Relaxed structures from a DFT study of these cases:
- a C dangling bond (backed by three Si) with added O near the interface of SiO2 on the polar faces of 4H-SiC
- a C dangling bond (backed by three Si) near the interface of SiO2 on the polar faces of 4H-SiC

They can include metastable forms and reference structures, such as a clean host or a free molecule. Learned potentials proposed many of the starting structures, and made any amorphous part.

A periodic cell (C91H7O64Si120, charge -1), relaxed in r2SCAN:
282
Lattice="11.0972 0 0 -0.4268 11.089 0 -0.8096 0.6209 25.9901" pbc="T T T"
C 4.068 4.621 0.511
C 4.965 1.621 0.649
C 3.177 7.608 0.618
C 10.861 0.107 0.749
C 7.97 1.033 0.735
C 0.979 5.329 0.716
C 6.163 6.853 0.7
C 8.278 9.017 0.701
C 1.957 2.318 0.845
C 9.99 3.039 0.779
C 7.037 3.884 0.788
C 9.175 6.052 0.816
C 0.185 8.275 0.804
C 5.311 9.804 0.782
C 2.325 10.525 0.762
Si 0.658 3.535 1.177
Si 2.754 5.836 1.167
Si 3.655 2.88 1.25
Si 5.741 5.118 1.293
Si 4.88 8.074 1.326
Si 1.902 8.796 1.336
Si 7.039 10.319 1.263
Si 1.473 0.63 1.388
Si 6.613 2.164 1.35
Si 8.744 4.301 1.399
Si -0.224 6.571 1.442
Si 7.857 7.312 1.356
Si 9.991 9.495 1.366
Si 4.039 11.032 1.354
Si 9.645 1.366 1.484
C 2.753 5.836 3.124
C 6.6 2.146 3.243
C 3.634 2.887 3.181
C 0.606 3.626 3.222
C 5.73 5.106 3.2
C 7.873 7.316 3.24
C 4.879 8.064 3.215
C 1.906 8.794 3.232
C 7.038 10.307 3.191
C 4.039 11.027 3.24
C 1.475 0.654 3.272
C 9.607 1.384 3.324
C 8.733 4.352 3.273
C -0.234 6.572 3.295
C 10.002 9.518 3.255
Si 5.314 3.38 3.847
Si 2.318 4.111 3.791
Si 4.446 6.332 3.819
Si 1.493 7.061 3.843
Si 6.591 8.568 3.832
Si 6.174 0.424 3.856
Si 3.188 1.171 3.852
Si 0.221 1.92 3.887
Si 8.306 2.627 3.886
Si 10.455 4.83 3.879
Si 7.439 5.588 3.854
Si 9.581 7.803 3.887
Si 3.607 9.299 3.858
Si 0.621 10.021 3.878
Si 8.733 10.752 3.889
C 2.343 4.121 5.727
C 4.454 6.34 5.731
C 1.492 7.068 5.747
C 6.589 8.563 5.738
C 6.171 0.414 5.756
C 3.187 1.168 5.763
C 0.203 1.897 5.784
C 8.299 2.628 5.773
C 5.318 3.379 5.753
C 10.439 4.85 5.774
C 7.441 5.595 5.751
C 9.582 7.808 5.775
C 3.607 9.3 5.76
C 0.621 10.023 5.779
C 8.726 10.753 5.778
Si 1.48 0.668 6.393
Si 9.585 1.395 6.378
Si 6.589 2.135 6.376
Si 3.611 2.892 6.379
Si 0.639 3.627 6.369
Si 8.73 4.36 6.37
Si 5.73 5.109 6.361
Si 2.76 5.836 6.374
Si -0.219 6.574 6.368
Si 7.864 7.326 6.362
Si 4.883 8.063 6.367
Si 1.906 8.792 6.386
Si 10.01 9.53 6.397
Si 7.017 10.276 6.391
Si 4.037 11.023 6.386
C 7.862 7.333 8.244
C 1.479 0.671 8.293
C 9.579 1.392 8.26
C 6.582 2.127 8.265
C 3.613 2.886 8.288
C 0.644 3.628 8.26
C 8.73 4.358 8.255
C 5.726 5.112 8.251
C 2.759 5.841 8.282
C -0.213 6.583 8.252
C 4.886 8.064 8.27
C 1.907 8.796 8.283
C 10.011 9.536 8.288
C 7.015 10.28 8.29
C 4.035 11.02 8.29
Si 6.993 3.859 8.841
Si 9.162 6.114 8.83
Si 7.876 0.919 8.915
Si 4.882 1.653 8.938
Si 1.909 2.402 8.922
Si 10.04 3.108 8.851
Si 4.032 4.609 8.918
Si 1.052 5.346 8.91
Si 6.164 6.832 8.892
Si 3.188 7.565 8.916
Si 0.197 8.301 8.903
Si 8.297 9.047 8.906
Si 5.309 9.784 8.922
Si 2.331 10.524 8.915
Si -0.663 11.268 8.909
C 10.05 3.097 10.718
C 6.983 3.85 10.697
C 9.16 6.122 10.684
C 7.878 0.924 10.832
C 1.906 2.411 10.836
C 4.036 4.611 10.831
C 1.05 5.345 10.827
C 6.165 6.832 10.794
C 3.191 7.569 10.829
C 0.192 8.298 10.799
C 8.295 9.047 10.806
C 5.309 9.786 10.832
C 2.326 10.526 10.809
C -0.669 11.276 10.806
C 4.879 1.652 10.873
Si 8.731 4.356 11.111
Si 1.471 0.677 11.415
Si 5.769 5.094 11.397
Si -0.259 6.564 11.405
Si 7.88 7.302 11.397
Si 1.895 8.802 11.425
Si 10.012 9.545 11.404
Si 7.019 10.282 11.447
Si 9.586 1.428 11.458
Si 6.604 2.166 11.457
Si 3.599 2.903 11.504
Si 0.603 3.624 11.461
Si 2.762 5.846 11.461
Si 4.9 8.062 11.469
Si 4.02 11 11.483
C 8.737 4.342 12.838
C 1.475 0.68 13.276
C 5.813 5.083 13.282
C -0.288 6.537 13.312
C 7.898 7.274 13.298
C 1.875 8.8 13.303
C 10.014 9.562 13.278
C 7.018 10.283 13.339
C 9.583 1.456 13.442
C 6.617 2.179 13.395
C 0.563 3.629 13.421
C 2.781 5.862 13.371
C 4.916 8.058 13.417
C 4.017 10.983 13.408
C 3.581 2.924 13.472
Si 7.634 5.441 13.812
Si 8.353 2.882 13.895
Si 10.193 4.796 13.865
Si 4.551 6.302 13.934
Si 1.418 7.076 13.908
Si 9.593 7.819 13.862
Si 0.616 10.049 13.898
Si 8.727 10.782 13.94
Si 6.165 0.431 13.974
Si 3.162 1.15 13.971
Si 0.224 1.877 14.003
Si 5.345 3.415 13.973
Si 6.659 8.53 13.975
Si 3.553 9.22 14.041
Si 2.245 4.198 14.054
C 8.716 4.41 15.163
H 1.258 7.152 15.355
O 9.534 7.954 15.495
O 0.669 10.218 15.547
O 6.044 0.436 15.591
O 2.959 1.031 15.604
O 5.506 3.626 15.608
O 4.788 6.167 15.566
O 6.983 8.571 15.61
O 8.73 10.528 15.575
O 0.431 1.667 15.666
O 1.99 4.484 15.673
O 3.321 8.949 15.66
Si 8.481 9.017 16.143
Si 1.533 0.552 16.234
H 8.696 4.451 16.249
Si 5.182 4.917 16.533
H 10.396 1.766 17.101
Si 2.394 5.137 17.111
O 2.44 6.754 17.105
Si 3.075 8.251 17.12
Si 6.212 0.756 17.152
O 7.439 1.794 17.307
O 3.876 4.573 17.422
O 6.272 5.285 17.662
O 8.747 8.973 17.71
O 1.658 0.425 17.834
O 4.876 1.461 17.756
O 4.541 8.182 17.785
O 6.074 10.413 17.87
O 10.003 1.534 17.954
O 2.09 9.113 18.074
O 1.495 4.59 18.337
Si 8.593 2.159 18.384
O 8.712 3.782 18.514
Si 5.57 9.074 18.64
O 8.938 6.493 18.69
Si 8.382 7.998 18.944
Si 1.474 10.333 18.95
O 6.77 8.072 19.048
Si 4.548 2.22 19.158
O 2.989 2.616 19.287
Si 5.881 5.041 19.26
O 5.491 3.484 19.417
Si 8.701 5.087 19.48
O 0.048 10.028 19.632
Si 1.876 3.717 19.67
H 4.828 5.934 19.732
O 8.135 1.449 19.764
O 4.832 9.558 19.976
O 7.227 5.24 20.138
O 0.52 3.005 20.193
O 2.494 10.671 20.183
O 4.954 1.165 20.302
O 9.036 8.603 20.275
O 9.81 4.891 20.625
Si 4.05 10.766 20.689
Si 10.082 9.71 20.813
O 2.425 4.669 20.886
Si 8.651 1.181 21.272
Si -0.523 3.62 21.293
O 9.247 11.008 21.294
O 9.492 2.505 21.689
O 1.02 6.701 21.756
O -0.229 9.047 22.055
O 7.333 0.935 22.192
Si 1.637 5.26 22.193
O 4.529 10.656 22.229
O 0.399 4.228 22.488
Si 0.173 7.657 22.757
Si 5.623 11.527 23.078
O 9.913 6.85 23.185
O 2.533 5.534 23.507
O 5.207 1.573 23.817
O 1.156 7.966 24.004
O 8.909 4.457 24.09
O 9.643 1.951 24.238
O 4.106 3.701 24.216
O 5.068 5.986 24.314
O 3.942 8.189 24.265
O 6.658 8.258 24.26
O 2.406 10.133 24.343
O 8.733 10.321 24.335
O 6.187 10.672 24.311
O 0.005 11.238 24.323
O 2.627 1.585 24.383
Si 9.554 5.928 24.471
Si 3.664 5.168 24.618
Si 4.074 2.209 24.759
Si 5.319 7.506 24.821
Si 2.447 8.573 24.76
Si 7.323 9.66 24.837
Si 1.498 11.328 24.914
Si 9.631 11.611 24.87
Si 8.816 3.111 25.034
O 7.415 2.163 25.33
O -0.133 5.996 25.279
O 8.409 6.697 25.345
O 0.544 3.502 25.629
H 6.264 4.49 25.684
H -0.643 8.842 25.699
H 4.465 10.438 25.68

A periodic cell (C91H7O64Si120, charge -1), relaxed in r2SCAN:
282
Lattice="11.0972 0 0 -0.4268 11.089 0 -0.8096 0.6209 25.9901" pbc="T T T"
C 4.051 4.633 0.503
C 4.94 1.624 0.6
C 3.154 7.629 0.644
C 1.903 2.285 0.75
C 0.965 5.289 0.722
C 6.14 6.872 0.704
C 8.262 9.031 0.71
C 10.844 0.112 0.763
C 7.95 1.047 0.76
C 10.009 3.041 0.761
C 7.023 3.894 0.775
C 9.176 6.068 0.805
C 0.177 8.292 0.804
C 5.291 9.817 0.791
C 2.301 10.587 0.797
Si 3.628 2.874 1.209
Si 2.744 5.854 1.161
Si 6.581 2.175 1.343
Si 0.619 3.537 1.329
Si 5.726 5.132 1.283
Si 7.841 7.322 1.342
Si 4.857 8.089 1.336
Si 1.891 8.842 1.335
Si 7.019 10.324 1.273
Si 4.014 11.048 1.349
Si 1.443 0.641 1.447
Si 8.737 4.311 1.371
Si -0.227 6.583 1.423
Si 9.975 9.504 1.368
Si 9.636 1.359 1.486
C 2.745 5.834 3.126
C 6.583 2.149 3.238
C 3.615 2.886 3.16
C 0.624 3.587 3.238
C 5.721 5.107 3.193
C 7.868 7.312 3.232
C 4.87 8.069 3.225
C 1.896 8.799 3.24
C 7.026 10.308 3.199
C 4.031 11.036 3.245
C 1.451 0.638 3.324
C 9.598 1.383 3.33
C 8.733 4.348 3.252
C -0.226 6.563 3.283
C 9.993 9.512 3.263
Si 5.299 3.381 3.837
Si 2.337 4.113 3.804
Si 7.433 5.586 3.843
Si 4.441 6.336 3.818
Si 1.493 7.065 3.843
Si 6.584 8.566 3.833
Si 6.162 0.425 3.859
Si 3.174 1.167 3.859
Si 0.206 1.884 3.924
Si 8.292 2.625 3.878
Si 10.449 4.828 3.869
Si 9.575 7.795 3.88
Si 3.597 9.306 3.861
Si 0.609 10.006 3.901
Si 8.722 10.745 3.894
C 5.307 3.375 5.747
C 2.338 4.116 5.731
C 7.438 5.588 5.744
C 4.449 6.336 5.731
C 1.489 7.064 5.749
C 6.586 8.558 5.74
C 6.166 0.412 5.759
C 3.181 1.166 5.77
C 0.193 1.893 5.804
C 8.291 2.625 5.768
C 10.441 4.839 5.761
C 9.579 7.797 5.771
C 3.601 9.299 5.765
C 0.613 10.012 5.797
C 8.721 10.748 5.783
Si 1.475 0.66 6.403
Si 9.573 1.39 6.386
Si 6.581 2.133 6.375
Si 3.607 2.886 6.384
Si 0.636 3.622 6.378
Si 8.725 4.354 6.365
Si 5.725 5.104 6.357
Si 2.758 5.834 6.377
Si -0.22 6.569 6.365
Si 7.86 7.319 6.36
Si 4.879 8.061 6.368
Si 1.903 8.787 6.393
Si 10.004 9.521 6.403
Si 7.011 10.272 6.394
Si 4.032 11.02 6.391
C 5.724 5.107 8.248
C -0.216 6.576 8.25
C 7.859 7.327 8.243
C 1.475 0.665 8.3
C 9.572 1.387 8.264
C 6.578 2.123 8.265
C 3.61 2.882 8.291
C 0.641 3.625 8.264
C 8.729 4.353 8.251
C 2.756 5.836 8.284
C 4.883 8.059 8.271
C 1.905 8.79 8.289
C 10.005 9.529 8.292
C 7.011 10.275 8.292
C 4.032 11.016 8.294
Si 6.991 3.854 8.84
Si 9.16 6.109 8.83
Si 7.87 0.913 8.919
Si 4.88 1.648 8.941
Si 1.907 2.397 8.927
Si 10.036 3.103 8.853
Si 4.031 4.604 8.92
Si 1.05 5.342 8.913
Si 6.161 6.827 8.891
Si 3.186 7.56 8.92
Si 0.194 8.295 8.905
Si 8.292 9.04 8.909
Si 5.305 9.779 8.924
Si 2.328 10.518 8.92
Si -0.668 11.261 8.912
C 10.049 3.092 10.719
C 6.983 3.845 10.696
C 9.16 6.116 10.684
C 7.876 0.919 10.834
C 1.905 2.406 10.838
C 4.036 4.606 10.832
C 1.049 5.34 10.828
C 6.164 6.826 10.793
C 3.191 7.564 10.831
C 0.191 8.291 10.801
C 8.293 9.041 10.808
C 5.307 9.78 10.833
C 2.325 10.52 10.812
C -0.671 11.27 10.809
C 4.878 1.647 10.875
Si 8.73 4.351 11.113
Si 1.47 0.671 11.417
Si 5.769 5.089 11.398
Si -0.26 6.558 11.408
Si 7.88 7.295 11.398
Si 1.895 8.796 11.429
Si 10.011 9.539 11.407
Si 7.018 10.276 11.449
Si 9.585 1.422 11.46
Si 6.604 2.16 11.459
Si 3.599 2.898 11.507
Si 0.602 3.619 11.463
Si 2.762 5.84 11.463
Si 4.9 8.056 11.47
Si 4.02 10.994 11.485
C 8.737 4.335 12.838
C 1.476 0.674 13.276
C 5.814 5.077 13.281
C -0.287 6.531 13.314
C 7.899 7.268 13.299
C 1.877 8.794 13.307
C 10.015 9.556 13.28
C 7.019 10.277 13.34
C 9.584 1.45 13.444
C 6.618 2.173 13.396
C 0.564 3.624 13.421
C 2.782 5.856 13.372
C 4.918 8.052 13.415
C 4.019 10.977 13.408
C 3.582 2.918 13.474
Si 7.634 5.435 13.813
Si 8.354 2.876 13.897
Si 10.194 4.79 13.866
Si 4.553 6.296 13.934
Si 1.419 7.07 13.911
Si 9.594 7.813 13.865
Si 0.617 10.043 13.9
Si 8.728 10.775 13.943
Si 6.167 0.423 13.976
Si 3.163 1.143 13.972
Si 0.227 1.871 14.003
Si 5.347 3.41 13.975
Si 6.66 8.524 13.976
Si 3.557 9.213 14.042
Si 2.246 4.193 14.056
C 8.717 4.405 15.164
H 1.26 7.145 15.359
O 9.534 7.947 15.497
O 0.671 10.213 15.549
O 6.049 0.418 15.592
O 2.962 1.022 15.605
O 5.513 3.624 15.607
O 4.793 6.164 15.565
O 6.984 8.565 15.611
O 8.731 10.521 15.576
O 0.439 1.663 15.664
O 1.993 4.481 15.673
O 3.338 8.94 15.661
Si 8.481 9.011 16.148
Si 1.536 0.545 16.238
H 8.696 4.446 16.25
Si 5.189 4.914 16.533
H 10.409 1.783 17.066
Si 2.402 5.133 17.111
O 2.454 6.75 17.105
Si 3.095 8.245 17.124
Si 6.22 0.747 17.152
O 7.45 1.782 17.294
O 3.882 4.567 17.418
O 4.886 1.463 17.745
O 6.277 5.288 17.661
O 8.745 8.968 17.714
O 4.555 8.179 17.801
O 1.235 11.507 17.837
O 10.022 1.547 17.921
O 6.075 10.411 17.884
O 2.113 9.113 18.07
O 1.503 4.585 18.335
Si 8.609 2.151 18.365
O 8.71 3.775 18.504
O 8.939 6.485 18.681
Si 5.577 9.075 18.666
Si 8.391 7.991 18.951
Si 1.493 10.326 18.951
O 6.779 8.075 19.071
Si 4.559 2.216 19.15
O 2.998 2.606 19.275
Si 5.887 5.041 19.26
O 5.496 3.484 19.41
Si 8.704 5.079 19.471
O 0.077 9.986 19.628
O 8.172 1.422 19.74
Si 1.885 3.702 19.661
H 4.835 5.933 19.732
O 4.843 9.558 20.006
O 7.235 5.235 20.136
O 0.527 2.99 20.179
O 2.508 10.679 20.181
O 4.977 1.163 20.29
O 9.06 8.581 20.28
O 9.818 4.878 20.61
Si 4.057 10.777 20.705
Si -0.979 9.68 20.816
O 2.433 4.647 20.883
Si 8.693 1.148 21.246
Si -0.518 3.604 21.275
O 9.304 10.995 21.274
O 9.503 2.487 21.674
O 1.053 6.693 21.753
O -0.208 9.016 22.065
O 7.385 0.859 22.154
Si 1.639 5.24 22.183
O 4.52 10.699 22.251
O 0.392 4.216 22.477
Si 0.212 7.637 22.773
Si 5.662 11.55 23.06
O 9.972 6.797 23.2
O 2.506 5.487 23.517
O 5.396 1.72 23.744
O 1.164 7.915 24.047
O 2.874 1.464 24.099
O 8.818 4.464 24.095
O 9.594 1.973 24.229
O 4.177 3.747 24.237
O -0.028 11.24 24.249
O 5.014 6.071 24.293
O 3.912 8.314 24.298
O 6.65 8.277 24.287
O 6.163 10.693 24.323
O 8.713 10.356 24.35
Si 9.584 5.877 24.468
O 2.236 10.21 24.477
Si 3.661 5.191 24.615
Si 4.164 2.215 24.664
Si 5.27 7.58 24.824
Si 2.396 8.671 24.794
Si 7.312 9.691 24.845
Si 1.407 11.606 24.936
Si 9.643 11.646 24.864
Si 8.764 3.11 25.027
O -0.099 5.674 25.279
O 8.541 6.77 25.345
O 7.393 2.171 25.363
O 0.999 2.339 25.43
H 6.235 4.496 25.67
H -0.646 8.883 25.697
H 4.435 10.447 25.689

A periodic cell (C91H7O64Si120, net moment 1 μB), relaxed in r2SCAN:
282
Lattice="11.0972 0 0 -0.4268 11.089 0 -0.8096 0.6209 25.9901" pbc="T T T"
C 4.066 4.638 0.502
C 4.934 1.633 0.637
C 3.161 7.616 0.627
C 10.838 0.103 0.737
C 7.95 1.037 0.739
C 1.915 2.394 0.701
C 0.968 5.283 0.721
C 6.154 6.859 0.697
C 8.267 9.019 0.695
C 2.304 10.572 0.742
C 10.012 3.032 0.768
C 7.03 3.884 0.776
C 9.179 6.056 0.805
C 0.18 8.278 0.794
C 5.292 9.811 0.772
Si 3.661 2.917 1.249
Si 2.751 5.843 1.171
Si 5.739 5.128 1.29
Si 7.849 7.314 1.347
Si 4.871 8.079 1.325
Si 1.889 8.818 1.333
Si 7.024 10.315 1.261
Si 4.025 11.045 1.35
Si 1.423 0.644 1.384
Si 6.592 2.17 1.35
Si 0.57 3.577 1.402
Si 8.734 4.307 1.381
Si -0.231 6.577 1.433
Si 9.975 9.49 1.362
Si 9.626 1.353 1.485
C 2.748 5.836 3.125
C 6.59 2.147 3.237
C 3.623 2.894 3.172
C 5.727 5.107 3.194
C 7.873 7.313 3.23
C 4.874 8.067 3.212
C 1.901 8.802 3.224
C 9.997 9.516 3.248
C 7.029 10.306 3.185
C 4.03 11.032 3.233
C 1.465 0.665 3.259
C 9.6 1.38 3.323
C 0.619 3.599 3.266
C 8.735 4.348 3.257
C -0.226 6.565 3.285
Si 5.312 3.384 3.849
Si 2.343 4.121 3.823
Si 4.447 6.336 3.821
Si 1.494 7.067 3.847
Si 6.588 8.566 3.832
Si 6.167 0.423 3.857
Si 3.185 1.173 3.854
Si 0.204 1.885 3.923
Si 8.296 2.625 3.887
Si 10.439 4.841 3.892
Si 7.437 5.588 3.852
Si 9.578 7.8 3.884
Si 3.603 9.302 3.859
Si 0.615 10.018 3.877
Si 8.722 10.744 3.892
C 5.313 3.377 5.748
C 2.341 4.12 5.734
C 7.441 5.591 5.744
C 4.452 6.338 5.727
C 1.492 7.069 5.744
C 6.588 8.56 5.734
C 6.167 0.412 5.752
C 3.182 1.168 5.758
C 0.198 1.892 5.795
C 8.296 2.626 5.769
C 10.441 4.845 5.769
C 9.583 7.803 5.768
C 3.605 9.3 5.756
C 0.619 10.025 5.772
C 8.722 10.75 5.775
Si 1.48 0.664 6.405
Si 9.576 1.39 6.388
Si 6.585 2.133 6.38
Si 3.612 2.888 6.388
Si 0.638 3.624 6.384
Si 8.726 4.356 6.375
Si 5.729 5.108 6.364
Si 2.761 5.84 6.383
Si -0.218 6.575 6.372
Si 7.863 7.323 6.363
Si 4.883 8.063 6.371
Si 1.906 8.794 6.389
Si 10.008 9.527 6.399
Si 7.013 10.273 6.395
Si 4.035 11.021 6.39
C 5.726 5.11 8.247
C -0.214 6.58 8.249
C 7.861 7.33 8.24
C 1.478 0.668 8.294
C 9.576 1.389 8.261
C 6.581 2.124 8.263
C 3.612 2.884 8.288
C 0.643 3.626 8.262
C 8.73 4.355 8.252
C 2.758 5.84 8.282
C 4.885 8.062 8.267
C 1.906 8.795 8.28
C 10.01 9.533 8.284
C 7.013 10.278 8.288
C 4.033 11.019 8.288
Si 6.991 3.856 8.844
Si 9.161 6.112 8.833
Si 7.873 0.915 8.921
Si 4.882 1.65 8.944
Si 1.909 2.399 8.93
Si 10.038 3.104 8.857
Si 4.033 4.607 8.923
Si 1.052 5.345 8.916
Si 6.163 6.83 8.894
Si 3.187 7.564 8.921
Si 0.197 8.299 8.906
Si 8.295 9.044 8.908
Si 5.308 9.782 8.925
Si 2.33 10.521 8.92
Si -0.665 11.264 8.914
C 10.05 3.094 10.718
C 6.984 3.848 10.695
C 9.161 6.119 10.682
C 7.877 0.921 10.832
C 1.906 2.408 10.836
C 4.037 4.609 10.83
C 1.05 5.342 10.826
C 6.165 6.829 10.792
C 3.192 7.567 10.828
C 0.192 8.295 10.798
C 8.295 9.044 10.804
C 5.308 9.783 10.831
C 2.326 10.523 10.809
C -0.669 11.273 10.806
C 4.879 1.649 10.873
Si 8.731 4.354 11.114
Si 1.471 0.674 11.419
Si 5.77 5.092 11.4
Si -0.259 6.561 11.409
Si 7.88 7.299 11.4
Si 1.895 8.798 11.429
Si 10.012 9.542 11.408
Si 7.019 10.278 11.45
Si 9.586 1.425 11.463
Si 6.605 2.163 11.461
Si 3.6 2.9 11.509
Si 0.603 3.621 11.466
Si 2.763 5.843 11.464
Si 4.9 8.06 11.473
Si 4.021 10.997 11.487
C 8.738 4.338 12.839
C 1.476 0.676 13.276
C 5.814 5.08 13.281
C -0.287 6.534 13.312
C 7.899 7.271 13.298
C 1.877 8.796 13.305
C 10.015 9.558 13.278
C 7.019 10.279 13.339
C 9.584 1.452 13.442
C 6.618 2.175 13.395
C 0.564 3.626 13.421
C 2.782 5.859 13.371
C 4.918 8.054 13.416
C 4.018 10.979 13.408
C 3.582 2.92 13.472
Si 7.635 5.438 13.814
Si 8.354 2.878 13.897
Si 10.194 4.793 13.867
Si 4.553 6.298 13.936
Si 1.419 7.073 13.911
Si 9.594 7.816 13.864
Si 0.617 10.045 13.9
Si 8.728 10.778 13.943
Si 6.167 0.426 13.975
Si 3.163 1.146 13.974
Si 0.226 1.874 14.005
Si 5.347 3.412 13.975
Si 6.66 8.527 13.978
Si 3.555 9.216 14.044
Si 2.246 4.195 14.055
C 8.717 4.407 15.164
H 1.259 7.147 15.357
O 9.536 7.951 15.496
O 0.67 10.214 15.548
O 6.049 0.428 15.591
O 2.96 1.026 15.606
O 5.511 3.624 15.608
O 4.792 6.164 15.566
O 6.986 8.567 15.612
O 8.732 10.524 15.576
O 0.433 1.662 15.667
O 1.994 4.481 15.672
O 3.328 8.943 15.663
Si 8.484 9.014 16.147
Si 1.533 0.546 16.237
H 8.697 4.448 16.25
Si 5.186 4.914 16.534
H 10.405 1.766 17.097
Si 2.4 5.133 17.11
O 2.444 6.75 17.105
Si 3.082 8.246 17.124
Si 6.22 0.747 17.152
O 7.447 1.785 17.306
O 3.88 4.568 17.422
O 6.277 5.285 17.662
O 8.752 8.971 17.715
O 4.884 1.454 17.755
O 4.544 8.179 17.797
O 1.227 11.507 17.838
O 6.08 10.406 17.875
O 10.014 1.532 17.951
O 2.094 9.108 18.076
O 1.5 4.582 18.335
Si 8.601 2.152 18.379
O 8.716 3.775 18.513
Si 5.578 9.069 18.648
O 8.947 6.487 18.688
Si 8.39 7.991 18.946
Si 1.481 10.327 18.951
O 6.779 8.068 19.057
Si 4.56 2.216 19.154
O 2.998 2.604 19.283
Si 5.887 5.04 19.26
O 5.497 3.483 19.416
Si 8.705 5.082 19.475
Si 1.886 3.703 19.658
H 4.834 5.933 19.734
O 0.067 10.012 19.654
O 8.151 1.439 19.762
O 4.852 9.557 19.993
O 7.234 5.236 20.138
O 0.531 2.993 20.192
O 2.506 10.672 20.18
O 4.971 1.165 20.302
O 9.049 8.588 20.282
O 9.815 4.882 20.623
Si 4.058 10.768 20.685
Si 10.093 9.694 20.822
O 2.436 4.654 20.88
Si 8.669 1.169 21.265
Si -0.515 3.611 21.28
O 9.262 10.995 21.307
O 9.509 2.492 21.694
O 1.046 6.702 21.747
O -0.235 9.027 22.083
O 7.355 0.922 22.196
Si 1.647 5.251 22.174
O 4.518 10.674 22.238
O 0.401 4.229 22.483
Si 0.183 7.63 22.755
Si 5.636 11.527 23.066
O 9.952 6.787 23.195
O 2.534 5.53 23.499
O 5.265 1.595 23.829
O 8.838 4.446 24.094
O 1.124 7.892 24.054
O 9.641 1.956 24.24
O 4.101 3.696 24.21
O 2.689 1.516 24.311
O 5.075 5.976 24.315
O 3.923 8.165 24.271
O 6.663 8.236 24.271
O 2.36 10.084 24.335
O 8.728 10.314 24.331
O 6.179 10.656 24.304
O -0.004 11.247 24.305
Si 9.578 5.87 24.465
Si 3.664 5.166 24.601
Si 4.091 2.2 24.732
Si 5.311 7.5 24.817
Si 2.425 8.535 24.765
Si 7.316 9.651 24.828
Si 1.494 11.314 24.879
Si 9.621 11.605 24.853
Si 8.79 3.097 25.023
O 7.411 2.159 25.342
O -0.109 5.704 25.293
O 8.523 6.748 25.345
O 0.931 3.137 25.374
H 6.247 4.488 25.672
H -0.65 8.849 25.689
H 4.452 10.44 25.669
